DFT results

* Pb2CGe (Cm), (100) in-plane biaxial strain of -3%, no out-of-plane cell relaxation: DFT-LDA (remark: doubtful) density of states within about 0.4 eV of the Fermi level 0.311 states/eV per atom
* MgCo6Ge3Si3 (P-6m2), at a pressure of 1.5 GPa: DFT (PBE) density of states within about 0.4 eV of the Fermi level 0.528 states/eV per atom
* Hf3Zr2S5Te5 (P3m1), under biaxial strain of +1% in the (0001) plane: DFT-LDA (remark: doubtful) density of states within about 0.4 eV of the Fermi level 0.212 states/eV per atom
* Fe4SnGe7 (Amm2): DFT (PBE) density of states within about 0.4 eV of the Fermi level 0.534 states/eV per atom, spin polarisation near the Fermi level -27.24 %, largest spin moment on one atom 1.275 μB
* TaNbO4 (P-42_1m): LAK density of states within about 0.4 eV of the Fermi level 0.401 states/eV per atom
* VMoSe4 (P2_1/m), at the lattice parameters of WMoSe4: PBE+D3(BJ) density of states within about 0.4 eV of the Fermi level 0.454 states/eV per atom, spin polarisation near the Fermi level 11.16 %, largest spin moment on one atom 0.781 μB
* Ga4Al2N3P3 (Cm): DFT (PBE) density of states within about 0.4 eV of the Fermi level 0.025 states/eV per atom
* Nb2WMoS8 (Pmm2), +3% biaxial strain in the (010) plane, other dimensions held: rev-vdW-DF2 density of states within about 0.4 eV of the Fermi level 0.408 states/eV per atom, energy relative to the unstrained cell 25.64 meV/atom, mean in-plane stress, positive in tension 7.178 GPa